DFT results

The (001) surface of orthorhombic NiGe in Pnma (5.8 Å film) was studied in PET-OMat-S (machine-learned potential), where its surface energy per unit area equals 1.18 J/m².
Within EAM (force field), intermetallic TiMo(010) surface in Cmmm (4.6 Å film) is found to have a surface energy per unit area of 1.76 J/m².
ordered Sn$_{0.5}$Ge$_{0.5}$O$_{2}$(010) surface in P2$_{1}$/c (9.4 Å film) was studied in rigid-ion Morse (force field), where its surface energy per unit area equals 2.09 J/m².
As measured, Au (Fm-3m) has a mean surface energy of 1.39 J/m² (polycrystal). Within GGA-PBE, face-centered cubic Au(111) surface (4.7 Å film) (remark: doubtful: it includes the strain energy of another functional's geometry) is found to have a surface energy per unit area of 0.53 J/m².
A (11$\bar{2}$0)-oriented surface of niobium vanadium nitride (NbVN$_{2}$) in P3m1 (7.7 Å film) was studied in GGA-PBEsol, where its surface energy per unit area equals 1.67 J/m².
Within GGA-PBEsol, ordered Zr$_{0.5}$Ti$_{0.5}$O$_{2}$(010) surface in P2/c (11.0 Å film) is found to have a surface energy per unit area of 1.59 J/m².
Within MACE-MPA-0 (machine-learned potential), a (010)-oriented surface of indium gallium aluminum nitride (In$_{4}$GaAlN$_{6}$) in Cm (15.3 Å film) is found to have a surface energy per unit area of 1.43 J/m².
The (100) surface of Ga2S3 in Imm2 (7.3 Å film) was studied in MACE-MPA-0 (machine-learned potential), where its surface energy per unit area equals 0.30 J/m².